DFT-r2SCAN predicts that a Ga atom (neighbours O at 1.84, 1.86, 1.86 and 1.87 Å; nearest metal In at 3.01 Å; 2.39 Å from the defect) at interstitial H (charge +1; as a hydroxyl; nearest metals Ga at 2.4 Å, Ga at 2.5 Å, In at 2.7 Å, Ga at 2.8 Å and In at 3.5 Å) in low-density amorphous InGaZnO₄ (5.53 g/cm³) (remark: such values missed their lab check; a learned potential made the glass) has a ⁷¹Ga quadrupolar coupling constant C_Q of -16.9 MHz and an electric field gradient asymmetry parameter of 0.69.